r2SCAN+D4+SOC gives an I_S center (site 3 of 3) in enargite-type Cu3SbS4 (1 in 16) (remark: doubtful: it includes the strain energy of another functional's geometry) a ΔE_sub of 0.8 eV.

SOGGA gives a Bi_Nb center in trigonal LN (1 in 8) (remark: doubtful: it includes the strain energy of another functional's geometry) a ΔE_sub of 6.8 eV.

DFT (LDA) predicts that Ta substituting for Hf in HfIrAl5 (P4/mmm) (1 in 4) (remark: doubtful: it includes the strain energy of another functional's geometry) has a ΔE_sub of 1.2 eV.

BEEF-vdW gives a Si_Co center in L12 TaCo3 (#221) (1 in 24) a ΔE_sub of -0.9 eV.

DFT (r2SCAN) predicts that an Ir_Pd center in L12 PdCu3 (#221) (1 in 8) has a ΔE_sub of 0.9 eV.

DFT-PBEsol predicts that N substituting for O in NiTeO2 (R-3m) (1 in 16) (remark: doubtful) has a ΔE_sub of 2.6 eV.

r2SCAN+SOC gives B substituting for N in Zr5Ge3N (P63/mcm) (1 in 4) (remark: doubtful: it includes the strain energy of another functional's geometry) a ΔE_sub of 2.8 eV.

DFT (LDA) gives Ge substituting for N in wurtzite AlN (P63mc) (1 in 24) (remark: doubtful: it includes the strain energy of another functional's geometry) a ΔE_sub of 8.9 eV.

SevenNet-l3i5 (machine-learned potential) predicts that Zn substituting for Cu in La2Cu2Ga (C2/m) (1 in 14) has a ΔE_sub of -0.2 eV.

PET-MAD-S 1.6 (machine-learned potential) predicts that a Zn_Al center (next to 9 Al and 3 Pt) in rhombohedral Pt-Cu-Al compound PtCu3Al3 (#160) (1 in 12) has a ΔE_sub of 0.4 eV.

TM gives a Cd_In center in trigonal Y-Ru-In compound Y6RuIn2 (#157) (1 in 6) (remark: doubtful: it includes the strain energy of another functional's geometry) a ΔE_sub of 0.7 eV.

hybrid DFT (HSE06) gives a Cu_Pb center in monoclinic lithium lead bromide (LiPbBr3) (#11) (1 in 6) a ΔE_sub of 2.0 eV.

rVV10 gives a Te_Sb center in triclinic Ge2SbS3 (#2) (1 in 6) a ΔE_sub of 0.6 eV.

hybrid DFT (HSE06) gives a Co_Pt center in cubic Hf-Pt-Ni compound HfPtNi4 (#216) (1 in 4) (remark: doubtful: the cells may be in different spin or electronic states, so their differences needn't come from the stated change) a ΔE_sub of -0.8 eV.

optB88-vdW gives a Sb_Co center in cubic Ta-Co-Al compound TaCo2Al (#225) (1 in 16) (remark: doubtful: it includes the strain energy of another functional's geometry) a ΔE_sub of 4.2 eV.

DFT-PBEsol gives Ga substituting for Al (site 1 of 2) in YNi2Al3 (P6/mmm) (1 in 18) a ΔE_sub of 0.1 eV.

DFT (LDA) predicts that a Pb_In center in tetragonal silver cadmium indium sulfide (AgCd2InS4) (#121) (1 in 5) (remark: doubtful: it includes the strain energy of another functional's geometry) has a ΔE_sub of 1.4 eV.

SG4 gives a Bi_Si center in tetragonal platinum lead silicide (Pt5PbSi) (#123) (1 in 4) a ΔE_sub of 3.9 eV.

r2SCAN+rVV10 gives a Cu_Pt center (next to 8 Co, 2 Nb and 2 Ti) in monoclinic Ti-Nb-Co-Pt compound Ti2NbCo6Pt3 (#6) (1 in 6) (remark: doubtful: it includes the strain energy of another functional's geometry) a ΔE_sub of -0.1 eV.

rMS-RPBEl gives Na substituting for In in wurtzite InN (P63mc) (1 in 24) (remark: doubtful: it includes the strain energy of another functional's geometry) a ΔE_sub of 3.0 eV.

DFT (r2SCAN) gives a P_Se center (site 2 of 4) in hexagonal tantalum tungsten molybdenum selenide (Ta2WMoSe8) (#187) (1 in 32) (remark: doubtful: it includes the strain energy of another functional's geometry) a ΔE_sub of 1.3 eV.

DFT-PBEsol predicts that a W_Ti center in orthorhombic Ti-Nb-Ga compound TiNb6Ga (#38) (1 in 4) has a ΔE_sub of 0.5 eV.

DFT-PBEsol gives a Bi_Sb center in hexagonal scandium hafnium antimonide (Sc3Hf2Sb3) (#193) (1 in 12) a ΔE_sub of 0.8 eV.

MACE-MPA-0 (machine-learned potential) predicts that an Au_Pd center in tetragonal Fe-Rh-Pd compound Fe2RhPd (#123) (1 in 8) has a ΔE_sub of 0.4 eV.

DFT-PBEsol predicts that Sn substituting for Sb in InAlPSb (Pmc21) (1 in 8) (remark: doubtful) has a ΔE_sub of 0.6 eV.

DFT (LDA) gives a Pb_Ga center in tetragonal La-Ag-Ga-Al compound La2Ag3GaAl4 (#115) (1 in 4) (remark: doubtful: it includes the strain energy of another functional's geometry) a ΔE_sub of 0.5 eV.

PET-OMat-S (machine-learned potential) gives an Ir_Pt center (site 2 of 4) in tetragonal Sc-Nb-Pt compound Sc2NbPt9 (#123) (1 in 18) a ΔE_sub of 0.7 eV.

DFT (r2SCAN) gives Hf substituting for Ti in MgTiCu4 (F-43m) (1 in 4) a ΔE_sub of -0.5 eV.

r2SCAN+SOC gives an Au_Mg center in cubic ordered Mg0.5Zn0.5Ag (#225) (1 in 8) (remark: doubtful) a ΔE_sub of 0.6 eV.

WC predicts that a K_Sr center in orthorhombic strontium silver sulfide (SrAg2S2) (#70) (1 in 6) (remark: doubtful: it includes the strain energy of another functional's geometry) has a ΔE_sub of 3.1 eV.

r2SCAN+rVV10 gives Fe substituting for V (6-fold site) in Mo2V2STe7 (P3m1) (1 in 6) (remark: doubtful: it includes the strain energy of another functional's geometry) a ΔE_sub of 1.7 eV.

DFT (LDA) gives a La_Ba center in cubic barium yttrium boride (BaYB12) (#225) (1 in 4) (remark: doubtful: it includes the strain energy of another functional's geometry) a ΔE_sub of -0.9 eV.